Simulation summary

| Crystal | Case | Functional | Remark | ¹⁷O quadrupolar coupling constant C_Q [MHz] |
|---|---|---|---|---|
| amorphous form of InGaZnO$_4$ | O atom (bonded to 1 In, 1 Ga and 2 Zn; 2.96 Å from the defect) at interstitial H (charge +1; as a hydroxyl; nearest metals Zn at 2.4 Å, Zn at 2.5 Å, Zn at 2.5 Å, In at 2.7 Å and Ga at 2.9 Å) | LAK on r²SCAN geometries | such values missed their lab check; a learned potential made the glass | 3.06 |